Computed values

[HSE06 on r2SCAN geometries] InGaZnO4 with an amorphous structure, O atom (bonded to 1 In, 1 Ga and 1 Zn; 3.02 Å from the defect) at interstitial H (charge -1; as H on metal; nearest metals Zn at 1.7 Å, In at 2.1 Å, Zn at 2.9 Å, Ga at 3.0 Å and In at 3.2 Å) (remark: such values missed their lab check; a learned potential made the glass; usually not the lowest form at this charge; includes a lasting rearrangement of the glass): C_Q(¹⁷O) = 5.00 MHz
[LAK on r2SCAN geometries] a-In–Ga–Zn–O with cation ratio In:Ga:Zn = 4:1:1, O atom (bonded to 2 In and 1 Ga; 2.57 Å from the defect) at an O vacancy holding one H (charge +1; as H on metal; the missing O was bonded to 3 In and 1 Zn; nearest metals In at 2.0 Å, In at 2.2 Å, Zn at 2.3 Å, In at 2.4 Å and Zn at 3.2 Å) (remark: such values missed their lab check; a learned potential made the glass): C_Q(¹⁷O) = 4.73 MHz
[r2SCAN] Ga2O3 with an amorphous structure, O atom (bonded to 3 Ga; 2.27 Å from the defect) at interstitial H (charge -1; as H on metal; nearest metals Ga at 1.6 Å, Ga at 2.3 Å, Ga at 2.6 Å, Ga at 2.7 Å and Ga at 3.1 Å) (remark: such values missed their lab check; a learned potential made the glass; usually not the lowest form at this charge; includes a lasting rearrangement of the glass): C_Q(¹⁷O) = 5.81 MHz, EFG asymmetry parameter η = 0.79
[r2SCAN] a-In–Ga–Zn–O with cation ratio In:Ga:Zn = 3:1:2, O atom (bonded to 2 In and 1 Ga; 3.62 Å from the defect) at interstitial H (charge -1; as H on metal; nearest metals In at 1.7 Å, Ga at 2.9 Å, In at 3.0 Å, In at 3.4 Å and In at 3.4 Å) (remark: such values missed their lab check; a learned potential made the glass; usually not the lowest form at this charge): C_Q(¹⁷O) = 4.54 MHz, EFG asymmetry parameter η = 0.30
[r2SCAN] amorphous ternary oxide containing gallium and zinc in a mole ratio of 5 to 1, O atom (bonded to 3 Ga; 3.75 Å from the defect) at an O vacancy holding one H (charge +1; as H on metal; the missing O was bonded to 2 Ga and 1 Zn; nearest metals Ga at 1.9 Å, Ga at 2.0 Å, Ga at 3.2 Å, Ga at 3.3 Å and Zn at 3.5 Å) (remark: such values missed their lab check; a learned potential made the glass): C_Q(¹⁷O) = 6.70 MHz, EFG asymmetry parameter η = 0.53
[r2SCAN] a-In–Ga–Zn–O with cation ratio In:Ga:Zn = 1:3:6, O atom (bonded to 2 Ga and 2 Zn; 2.79 Å from the defect) at interstitial H (charge +1; as a hydroxyl; nearest metals Ga at 2.3 Å, Zn at 2.5 Å, In at 2.6 Å, In at 2.9 Å and Ga at 2.9 Å) (remark: such values missed their lab check; a learned potential made the glass): C_Q(¹⁷O) = 2.95 MHz, EFG asymmetry parameter η = 0.59
[HSE06 on r2SCAN geometries] a-In–Ga–Zn–O with cation ratio In:Ga:Zn = 1:1:2, O atom (bonded to 2 Ga and 1 Zn at 1.85 to 1.94 Å), pristine, quenched model 3 (remark: such values missed their lab check; a learned potential made the glass): C_Q(¹⁷O) = 4.62 MHz
[r2SCAN] a-In–Ga–Zn–O with cation ratio In:Ga:Zn = 2:1:1, O atom (bonded to 4 In; 3.92 Å from the defect) at an O vacancy holding one H (charge -1; as H on metal; the missing O was bonded to 3 In and 1 Zn; nearest metals In at 2.0 Å, In at 2.1 Å, Zn at 2.3 Å, In at 2.5 Å and Zn at 3.3 Å) (remark: such values missed their lab check; a learned potential made the glass; it may ionize in a larger cell; metals trap two of the electrons, and in HSE06 such forms are almost never as stable as charge +1; includes a lasting rearrangement of the glass): C_Q(¹⁷O) = 3.60 MHz, EFG asymmetry parameter η = 0.68
[HSE06 on r2SCAN geometries] amorphous In-Ga oxide (In:Ga = 1:5), O atom (bonded to 2 In and 2 Ga; 3.64 Å from the defect) at an O vacancy (charge 0; the missing O was bonded to 3 Ga; nearest metals Ga at 1.5 Å, Ga at 1.6 Å, Ga at 2.3 Å, In at 3.1 Å and Ga at 3.4 Å) (remark: such values missed their lab check; a learned potential made the glass; the sign means little, as η is near 1): C_Q(¹⁷O) = -2.08 MHz
[LAK on r2SCAN geometries] a-In–Ga–Zn–O with cation ratio In:Ga:Zn = 1:3:2, O atom (bonded to 2 Ga and 1 Zn at 1.85 to 1.98 Å) (the higher in coupling of 2 such), pristine, quenched model 1 (remark: such values missed their lab check; a learned potential made the glass): C_Q(¹⁷O) = 4.57 MHz
[HSE06 on r2SCAN geometries] a-In–Ga–Zn–O with cation ratio In:Ga:Zn = 1:2:1, O atom (bonded to 1 In, 1 Ga and 1 Zn at 1.84 to 2.07 Å), pristine, quenched model 2 (remark: such values missed their lab check; a learned potential made the glass): C_Q(¹⁷O) = 4.97 MHz
[r2SCAN] amorphous ternary oxide containing indium and zinc in a mole ratio of 1 to 5, O atom (bonded to 4 Zn; 3.27 Å from the defect) at interstitial H (charge -1; as H on metal; nearest metals Zn at 1.6 Å, In at 2.1 Å, Zn at 2.6 Å, Zn at 3.2 Å and Zn at 3.2 Å) (remark: such values missed their lab check; a learned potential made the glass; usually not the lowest form at this charge): C_Q(¹⁷O) = -2.30 MHz, EFG asymmetry parameter η = 0.83
[HSE06 on r2SCAN geometries] amorphous In-Ga-Zn oxide (In:Ga:Zn = 4:2:3), O atom (bonded to 1 In and 2 Ga; 3.71 Å from the defect) at interstitial H (charge -1; as a hydroxyl; nearest metals Zn at 2.3 Å, Ga at 2.5 Å, Zn at 2.6 Å, In at 2.8 Å and Zn at 2.9 Å) (remark: such values missed their lab check; a learned potential made the glass; it may ionize in a larger cell; metals trap two of the electrons, and in HSE06 such forms are almost never as stable as charge +1; includes a lasting rearrangement of the glass): C_Q(¹⁷O) = 4.80 MHz
[LAK on r2SCAN geometries] amorphous In-Zn oxide (In:Zn = 1:1), O atom (bonded to 2 In and 2 Zn at 1.91 to 2.20 Å), defect-free, quenched sample 1 (remark: such values missed their lab check; a learned potential made the glass): C_Q(¹⁷O) = -2.16 MHz
[LAK on r2SCAN geometries] amorphous ternary oxide containing gallium and zinc in a mole ratio of 1 to 5, O atom (bonded to 4 Zn; 3.10 Å from the defect) at an O vacancy holding one H (charge -1; as H on metal; the missing O was bonded to 2 Ga and 1 Zn; nearest metals Ga at 1.7 Å, Zn at 1.8 Å, Ga at 2.5 Å, Zn at 3.1 Å and Zn at 3.3 Å) (remark: such values missed their lab check; a learned potential made the glass; metals trap two of the electrons, and in HSE06 such forms are almost never as stable as charge +1): C_Q(¹⁷O) = -2.87 MHz
[LAK on r2SCAN geometries] amorphous Ga-Zn oxide (Ga:Zn = 1:1), O atom (bonded to 1 Ga and 3 Zn; to 1 Ga and 2 Zn without the defect; 3.02 Å from the defect) at an O vacancy (charge 0; the missing O was bonded to 3 Ga; nearest metals Ga at 1.5 Å, Ga at 1.7 Å, Ga at 2.7 Å, Zn at 3.1 Å and Zn at 3.2 Å) (remark: such values missed their lab check; a learned potential made the glass): C_Q(¹⁷O) = -2.45 MHz
[HSE06 on r2SCAN geometries] amorphous In-Ga-Zn oxide (In:Ga:Zn = 2:1:2), O atom (bonded to 1 In and 3 Zn; 2.99 Å from the defect) at an O vacancy (charge +2; the missing O was bonded to 1 Ga and 3 Zn; nearest metals Ga at 2.1 Å, Zn at 2.2 Å, Zn at 2.3 Å, Zn at 2.7 Å and Zn at 3.2 Å) (remark: such values missed their lab check; a learned potential made the glass; includes a lasting rearrangement of the glass): C_Q(¹⁷O) = -1.34 MHz
[LAK on r2SCAN geometries] a-In–Ga–Zn–O with cation ratio In:Ga:Zn = 5:1:3, O atom (bonded to 1 In and 2 Zn; to 2 In and 2 Zn without the defect; 3.71 Å from the defect) at an O vacancy holding two H (charge +2; as one H on metal and a hydroxyl; the missing O was bonded to 2 In and 1 Zn; nearest metals In at 2.0 Å, In at 2.1 Å, Zn at 2.3 Å, In at 3.2 Å and Zn at 3.3 Å) (remark: such values missed their lab check; a learned potential made the glass): C_Q(¹⁷O) = -3.33 MHz
[r2SCAN] a-In–Ga–Zn–O with cation ratio In:Ga:Zn = 10:1:1, O atom (bonded to 4 In; 3.84 Å from the defect) at an O vacancy (charge +2; the missing O was bonded to 2 In and 1 Ga; nearest metals In at 2.0 Å, In at 2.2 Å, Ga at 2.3 Å, In at 3.6 Å and Zn at 3.8 Å) (remark: such values missed their lab check; a learned potential made the glass; includes a lasting rearrangement of the glass): C_Q(¹⁷O) = 1.61 MHz, EFG asymmetry parameter η = 0.73
[LAK on r2SCAN geometries] amorphous In-Zn oxide (In:Zn = 1:3), O atom (bonded to 2 In and 2 Zn; 3.87 Å from the defect) at an O vacancy holding two H (charge 0; as two H on metals; the missing O was bonded to 1 In and 3 Zn; nearest metals Zn at 1.9 Å, Zn at 2.1 Å, Zn at 2.2 Å, In at 2.3 Å and Zn at 3.0 Å) (remark: such values missed their lab check; a learned potential made the glass): C_Q(¹⁷O) = 3.26 MHz
[r2SCAN] amorphous ternary oxide containing gallium and zinc in a mole ratio of 2 to 1, O atom (bonded to 2 Ga and 2 Zn; 3.69 Å from the defect) at interstitial H (charge -1; as a hydroxyl; nearest metals Ga at 2.5 Å, Ga at 2.5 Å, Zn at 2.9 Å, Ga at 3.0 Å and Ga at 3.2 Å) (remark: such values missed their lab check; a learned potential made the glass; metals trap two of the electrons, and in HSE06 such forms are almost never as stable as charge +1; includes a lasting rearrangement of the glass): C_Q(¹⁷O) = -3.16 MHz, EFG asymmetry parameter η = 0.59
[r2SCAN] amorphous ternary oxide containing indium and gallium in a mole ratio of 3 to 1, O atom (bonded to 4 In; 3.61 Å from the defect) at an O vacancy (charge +2; the missing O was bonded to 4 In; nearest metals In at 2.0 Å, In at 2.2 Å, In at 2.3 Å, In at 3.0 Å and Ga at 3.2 Å) (remark: such values missed their lab check; a learned potential made the glass): C_Q(¹⁷O) = 1.74 MHz, EFG asymmetry parameter η = 0.84
[LAK on r2SCAN geometries] a-In–Ga–Zn–O with cation ratio In:Ga:Zn = 1:1:4, O atom (bonded to 2 In and 2 Zn; 3.69 Å from the defect) at interstitial H (charge -1; as a hydroxyl; nearest metals Zn at 2.2 Å, Zn at 2.3 Å, In at 2.5 Å, Zn at 2.7 Å and Zn at 2.9 Å) (remark: such values missed their lab check; a learned potential made the glass; metals trap two of the electrons, and in HSE06 such forms are almost never as stable as charge +1; includes a lasting rearrangement of the glass): C_Q(¹⁷O) = 2.96 MHz
[HSE06 on r2SCAN geometries] a-In–Ga–Zn–O with cation ratio In:Ga:Zn = 3:2:1, O atom (bonded to 2 Ga; 2.80 Å from the defect) at an O vacancy holding two H (charge 0; as two H on metals; the missing O was bonded to 2 In, 1 Ga and 1 Zn; nearest metals Zn at 1.9 Å, Ga at 2.1 Å, In at 2.5 Å, In at 3.1 Å and In at 3.6 Å) (remark: such values missed their lab check; a learned potential made the glass): C_Q(¹⁷O) = 4.83 MHz
[LAK on r2SCAN geometries] amorphous ternary oxide containing indium and gallium in a mole ratio of 1 to 1, O atom (bonded to 3 In; to 3 In and 1 Ga without the defect; 3.04 Å from the defect) at an O vacancy holding one H (charge -1; as H on metal; the missing O was bonded to 4 In; nearest metals In at 2.1 Å, In at 2.3 Å, In at 2.3 Å, In at 2.6 Å and Ga at 3.1 Å) (remark: such values missed their lab check; a learned potential made the glass; it may ionize in a larger cell; metals trap two of the electrons, and in HSE06 such forms are almost never as stable as charge +1): C_Q(¹⁷O) = 3.71 MHz